r²SCAN+rVV10//rev-vdW-DF2 gives HCOOH* dissociation to CHOH* and O* on the Rh(111) surface with 1.9 preadsorbed EtCp ligands per nm² (1.57 nm² surface supercell) (remark: the same calculation in rev-vdW-DF2 missed its lab check on clean surfaces' barriers; the slab's lower magnetic state isn't used; the clean surface's cell may differ in width) a difference in gas-referenced transition-state energy between the covered and clean surfaces (covered − clean) of -0.01 eV. rev-vdW-DF2 predicts that the reaction Ru(CH3)Cp(CO)2* → RuCp(CO)2* + CH3* on Ru(0001) precovered with 10.1 O per nm² (1.59 nm² cell) (remark: this method missed its lab check on clean surfaces' barriers; it binds differently on the clean surface) has a difference in gas-referenced transition-state energy between the covered and clean surfaces (covered − clean) of 2.33 eV. RPBE//rev-vdW-DF2 predicts that the reaction H2O* → OH* + H* on Mo(110) precovered with 1.7 PhEt per nm² (1.75 nm² cell, PhEt: ethylbenzene) (remark: the search may have missed a lower arrangement of the layer; the clean surface's cell may differ in width) has a difference in gas-referenced transition-state energy between the covered and clean surfaces (covered − clean) of 0.39 eV. rev-vdW-DF2 gives the reaction Ir(acac)3* → Ir(CH3C(O)CC(CH3)O)(acac)2* + H* on Ir(111) predosed with 15.5 Zn per nm² (1.61 nm² cell, acac: acetylacetonate) (remark: this method missed its lab check on clean surfaces' barriers; the barrier may be too high, as the path starts above the reactants' lowest state; it binds differently on the clean surface) a difference in gas-referenced transition-state energy between the covered and clean surfaces (covered − clean) of 3.76 eV.